A vacancy of B next to a vacancy of N in BN in F-43m (charge +1, spin 1/2, about Cs symmetry, nucleus: B with 4 N at 1.50 to 1.60 Å, 3.04 Å from the atom with the most spin, mean of 2 alike) was studied in HSE (remark: in a test radical the isotropic part was over 25% off the all-electron value), where its A(¹¹B) principal value (smallest in magnitude) equals -2.12 MHz, its principal ¹¹B hyperfine coupling constant with the second-largest absolute value equals -3.76 MHz, its largest-magnitude principal value of A(¹¹B) equals -4.44 MHz and its core spin-polarisation contribution to the ¹¹B Fermi contact term equals 0.37 MHz.